{"compound": "a shorted capacitor of wurtzite AlN (0001) between Ru(0001) electrodes", "system": "10 cation planes thick, hcp Ru strained to fit the film, abrupt single-domain model, at the interface that the polarization points toward", "method": "r²SCAN+rVV10", "remark": "not checked against measurements", "areal density of contacts from the film's Al to the electrode's Ru [per nm²]": 24.0, "shortest length of contacts from the film's Al to the electrode's Ru [Å]": 2.66, "mean length of contacts from the film's Al to the electrode's Ru [Å]": 2.85}
{"compound": "wurtzite Al0.67Sc0.33N(0001) sandwiched between short-circuited Ru(0001) electrodes", "system": "6 cation planes thick, ordered alloy with zigzag chains of the rarer cation, hcp Ru strained to fit the film, abrupt single-domain model, at the interface that the polarization points toward", "method": "r²SCAN+rVV10", "remark": "not checked against measurements", "areal density of contacts from the film's Al to the electrode's Ru [per nm²]": 15.7, "shortest length of contacts from the film's Al to the electrode's Ru [Å]": 2.60, "mean length of contacts from the film's Al to the electrode's Ru [Å]": 2.87, "areal density of contacts from the film's Sc to the electrode's Ru [per nm²]": 14.5, "shortest length of contacts from the film's Sc to the electrode's Ru [Å]": 2.77, "mean length of contacts from the film's Sc to the electrode's Ru [Å]": 3.24}